First-principles data

ScRh3C (space group Pm-3m), after r2SCAN structural relaxation by r²SCAN + SOC (remark: its Fermi surface is small, so slight doping could change this greatly) -> ⟨vF⟩ 3.43 ×10⁵ m/s
gaseous Co(CO)2(NO)(NCMe), name: (acetonitrile)dicarbonyl(nitrosyl)cobalt by ωB97X-D3(BJ) -> zero point energy (ZPE) 1.919 eV
S-substituted InP (F-43m, 3.12% S occupancy on the P site, 6.1×10²⁰ cm⁻³), regular array of uncharged dopant atoms, r2SCAN+rVV10-optimized cell of the undoped host, spin-orbit effects omitted by TASK on r²SCAN geometries (remark: not checked against measurements) -> number of free electrons donated by each dopant atom 1
the reaction AlF* + H* → Al* + HF* on Al/Co-terminated CoAl(110) by r²SCAN+rVV10//rev-vdW-DF2 (remark: this method puts whole depositions too far uphill; the slab's lower magnetic state isn't used) -> ΔEr (each adsorbed species calculated separately) 2.98 eV
bare α-quartz SiO2(0001), closed by siloxane bridges, band of the twist of CH2 bonded to C and N (4 modes per cell) at the reacting site after the step Hf(NEtMe)4 → Hf(NEtMe)3* + NEtMe*, lateral cell size 1.4 nm² by r²SCAN+rVV10 (remark: not checked against measurements; the product may have lower forms) -> IIR per cell (E ⊥ surface) 1.8 km/mol
wurtzite ZnO, silicon–vacancy complex (Si(Zn)–V(Zn)), charge +2, spin 1, about Cs symmetry, nucleus: O with 4 Zn at 1.95 to 1.99 Å, 3.02 Å from the atom with the most spin, mean of 2 alike by DD-PBE0 on HSE06 geometries -> Fermi contact hyperfine coupling a_iso of ¹⁷O -2.24 MHz, anisotropic ¹⁷O hyperfine coupling constant b (A∥ = a + 2b) -3.36 MHz, nuclear quadrupole coupling constant of ¹⁷O -0.74 MHz, ∫(ρ↑ − ρ↓) dV over the atom's Voronoi cell 0.036 electrons
first transition state for cleavage of the Ge–O bond in the GeO2 cluster model Ge(OH)F2-OGe(OH)3 by OH⁻ in aqueous solution, 3 further explicit waters, etchant at 1 mol/L, associative path; at this point: Ge-O forms by ωB97M-V/SMD//B3LYP-D4 -> Ge-O Wiberg bond order (bond to the leaving group) 0.72, IAO charge on the central Ge atom 1.77 e, leaving O atom charge (IAO) -0.94 e, Ge-O WBO (bond being formed) 0.23
MeOH adsorbed on bare Cu2O(111), coverage 0.81 per nm², intact by rev-vdW-DF2//r²SCAN+rVV10 -> electronic adsorption energy ΔE_ads, exothermic negative -1.07 eV
amorphous In-Zn-O with In:Zn = 1:2, Zn atom (bonded to 4 O; 3.46 Å from the defect) at an O vacancy holding one H (charge +1; as H on metal; the missing O was bonded to 2 In and 2 Zn; nearest metals Zn at 1.9 Å, In at 2.1 Å, In at 2.3 Å, Zn at 2.9 Å and Zn at 3.5 Å) by HSE06 on r²SCAN geometries (remark: such values missed their lab check; a learned potential made the glass) -> ⁶⁷Zn NQCC (C_Q) 28.5 MHz
TaN (space group P-6m2), WC-type, (0001)[1-100] shear, other stress components relaxed by r2SCAN -> volumetric strain at a shear strain of 17.5% 2.5 %, volumetric strain at a shear strain of 19.2% 3.0 %, volumetric strain at a shear strain of 21% 3.5 %
Ge(111), with one H on each top Ge atom, reaction Ge-H* + HfCl4 → Ge-HfCl3* + HCl (ligand exchange on a hydrogen-ended surface), 1.25 nm² cell by transition-state theory on ωB97M-V//r²SCAN+rVV10 (remark: not checked against measurements) -> log10 of the rate coefficient in s⁻¹ for crossing the barrier out of the adsorbed state at 300 °C -4.1, log10 of the rate coefficient in s⁻¹ for crossing the barrier out of the adsorbed state at 400 °C -1.6
am-In2O3, O atom (of a hydroxyl; neighbours In at 2.14 Å (which has 6 O), In at 2.17 Å (6 O), In at 2.20 Å (5 O); H at 1.044 Å; 1.04 Å from the defect) at interstitial H (charge +1; as a hydroxyl; nearest metals In at 2.5 Å, In at 2.6 Å, In at 2.7 Å, In at 2.7 Å and In at 2.7 Å) by r²SCAN with a full core hole (remark: such values missed their lab check; a learned potential made the glass) -> E_onset(with defect) − E_onset(without defect) for the same atom's O K-edge absorption 1.42 eV, defect-induced shift of the same atom's O K-edge absorption centroid 1.81 eV
the reaction Al(CH3)2* + TiBr4* → Al(CH3)2Br* + TiBr3* on Al-terminated Al3Ti(110) by RPBE//rev-vdW-DF2 (remark: the program warned about an electronic state; further bonds break past the saddle) -> reaction barrier referenced to the separately adsorbed reactants 0.44 eV
amorphous Al2O3 film with Mo(110) top and bottom electrodes and 6.2 × 10¹⁴ cm⁻² of extra oxygen, O atom (bonded to 2 Al at 1.86 to 1.91 Å and 2 Mo at 2.10 to 2.37 Å; 1.7 Å into the amorphous Al2O3 from the electrode's outer plane) in a stack by PBEsol ΔSCF on r²SCAN geometries (remark: atoms' shifts narrowly missed their lab check; one small model of the interface; the stack has a lower, rebuilt form; the shift's zero is unsure by a few tenths of an eV) -> ΔBE(O 1s) vs. the mean in amorphous Al2O3 at 3–5.5 Å from the metal -1.02 eV, O 1s BE shift excluding final-state screening, referenced to the mean line of the amorphous Al2O3 region 3 to 5.5 Å from the metal 0.25 eV, ΔBE(O 1s) from final-state screening (vs. a-Al2O3 average at 3–5.5 Å from the metal) -1.27 eV
hcp-Ru STGB (11-21)[1-100] with Sc solute, areal solute density 1/0.84 nm⁻² by r2SCAN (remark: not checked against measurements; the host has moments that may be an artifact) -> FS segregation energy with the solute in its most stable site on either fracture surface, substitutional site in bulk Ru as zero (negative = bound) -2.16 eV
elementary step C2H5* + * → CH3CH* + H* on Al3Ta(110) with Al termination by r²SCAN+rVV10//rev-vdW-DF2 (remark: the same calculation in rev-vdW-DF2 missed its lab check) -> ETS − EIS, with the adsorbed reactant as initial state 1.54 eV
a-HfO2 (6.7 OH/nm²), surface Hf atom (bonded to 6 O, and to F of the adsorbate; 3.8 Å below the adsorbate-free surface's top heavy atom) beside intact adsorbed HfF4, 0.84 nm⁻² coverage by PBEsol ΔSCF on r²SCAN+rVV10 geometries (remark: its lab check passed, but had no case like this; one small patch, and a learned potential made the glass; less sure for a transition metal in a compound) -> Hf 4f7/2 core-level shift with respect to the substrate line -0.05 eV
BaPdGe3 (space group I4mm), after r2SCAN structural relaxation by HSE06 + Boltzmann transport with a constant mean free path (remark: the same calculation in r2SCAN missed its lab check; the mean Hall coefficient's sign depends on the scattering that is assumed) -> 295 K ordinary Hall coeff. (low field, B along a, − for electrons, + for holes) -1.48 ×10⁻¹⁰ m³/C, low-field ordinary Hall coefficient RH at 295 K for B ∥ c 1.86 ×10⁻¹⁰ m³/C, ordinary Hall coefficient R0 in the weak-field limit at 295 K, averaged over directions (negative for electron-like carriers) -0.365 ×10⁻¹⁰ m³/C
Na3AgIn2 (space group Fd-3m), after r2SCAN structural relaxation by HSE06 -> ballistic-limit conductance per cross-sectional area, current crossing the (001) plane 0.214 ×10¹⁵ S/m², ballistic-limit conductance per cross-sectional area, current crossing the (110) plane 0.218 ×10¹⁵ S/m², ballistic-limit conductance per cross-sectional area, current crossing the (111) plane 0.212 ×10¹⁵ S/m²
am-InGaZnO4, H atom (of a hydroxyl; nearest O at 0.970 and 2.75 Å; its O has In at 2.18 Å (which has 5 O), In at 2.23 Å (6 O), In at 2.52 Å (6 O)) at interstitial H (charge +1; as a hydroxyl; nearest metals In at 2.6 Å, In at 2.6 Å, In at 2.8 Å, Ga at 3.3 Å and In at 3.3 Å) by LAK on r²SCAN geometries (remark: such values missed their lab check, which had only other elements; a learned potential made the glass) -> quadrupolar coupling C_Q(²H) 0.292 MHz, electric field gradient asymmetry parameter 0.07
aqueous [Cu(C3H3N2)2]⁻, linear, singlet, ligand bound by 2 ring N; ligand, in any protonation state: pyrazole by B3LYP-D4/C-PCM with no outer waters -> bond distance from Cu to the endocyclic N atom of the ligand 1.877 Å
gas-phase dissociation HfCp2(NH2)2 → HfCp2(NH2) + NH2 by PBE0-D3(BJ)//ωB97X-D3(BJ) (remark: not checked against measurements) -> D_0 3.57 eV
wurtzite Ga0.75Sc0.25N with In on 8.33% of the cation sites, stress-free, one quasi-random Ga32Sc12In4N48 cell by PBEsol (remark: the same calculation in r2SCAN+rVV10 missed its lab check) -> high-frequency relative permittivity ε∞ perpendicular to c 6.28, extraordinary component of the high-frequency dielectric tensor, E ∥ c 6.50
the gas-phase ligand exchange MoOF4 + Al(CH3)2Cl → MoOClF3 + Al(CH3)2F by ωB97X-D3(BJ) -> distance between the Mo and F atoms of the reacting bond in the first reactant 1.84 Å, Mayer bond order (MBO) of the reactive Mo–F bond in the first reactant 0.90, atomic charge of Mo in the first reactant from Hirshfeld population analysis 1.13 e, reacting Al-Cl bond distance in reactant 2 2.11 Å, MBO(Al–Cl) for the reacting bond in the second reactant 1.14, charge on the aluminum centre in the second reactant by Hirshfeld partitioning 0.58 e